DFT results

- c-zirconium(IV) nitride (I-43d, No. 220), interstitial Ni atom: the study of a defect (r2SCAN, against HSE06's band edges) defect's formation energy in mid-gap, under the growth that favours it 4.21 eV, interstitial's formation energy in mid-gap, from its element 4.21 eV
- Cd3BeO4 (Pmn21), Na on Cd's site: the study of a defect (r2SCAN, against HSE06's band edges, with one trapped carrier's self-interaction removed) defect's formation energy in mid-gap, under the growth that favours it 0.90 eV, defect's formation energy in mid-gap on its cheapest site, under the growth that favours it 0.90 eV